We ran PBEsol on TiNb2C [Pmn21] and found that its volume is 14.4 Å³ per atom.

We ran PET-OMat-S (machine-learned potential) on BaHSeBr [Cmc2₁] and found that its volume is 32.4 Å³ per atom.